Calculated properties

am-InGaZnO4, In atom (bonded to 5 O at 2.01 to 2.18 Å), no defects, quench #1 by HSE06 on r2SCAN geometries (remark: such values missed their lab check, which had only other elements; a learned potential made the glass) -> ¹¹⁵In quadrupolar coupling constant C_Q -201 MHz